Computed values

HSE06 run on HgAg2Li3At6 [P31m] finished: N(E) within ~0.4 eV of E_F = 0.222 states/eV per atom
r2SCAN+SOC run on Ga4AuCuLa6 [I4/mmm] finished: N(E) within ~0.4 eV of E_F = 0.773 states/eV per atom
LAK run on RhIr3Cr4 [I4/mmm] finished: N(E) within ~0.4 eV of E_F = 0.916 states/eV per atom
HSE03 run on Hf3ZrV4Sn4 [Amm2] (remark: doubtful: the cells may differ in a second way, such as a distortion that only some of them made, so their differences needn't come from the stated change) finished: N(E) within ~0.4 eV of E_F = 0.482 states/eV per atom
HSE06 run on Pd3O4 [Cmmm] finished: N(E) within ~0.4 eV of E_F = 0.307 states/eV per atom, frequency of the highest optical mode at Γ in the computed cell = 579.3 cm⁻¹
SOGGA run on Al6AgCuTi4 [C2/m] finished: N(E) within ~0.4 eV of E_F = 0.524 states/eV per atom, ΔE_mix vs. Cmmm Ti2AgAl3 and Cmmm Ti2CuAl3 = 4.861 meV atom⁻¹
r2SCAN run on NbTiGe2As2 [P4mm] finished: N(E) within ~0.4 eV of E_F = 0.288 states/eV per atom
rev-vdW-DF2 run on Zn2Pd3Cd2Mg [Immm] finished: N(E) within ~0.4 eV of E_F = 0.276 states/eV per atom